[r2SCAN+rVV10] (100)-oriented LiF surface, ligand transfer F* + TiBr4 → Br* + TiFBr3, which hands Br to a top Li atom (originally bonded to 5 F), surface area of 1.18 nm² per cell (remark: the saddle covers only part of the step): zero-point correction to the activation barrier (from the start of the path) = -0.02 eV, zero-point correction to the transition-state energy (relative to the separated reactants) = -0.01 eV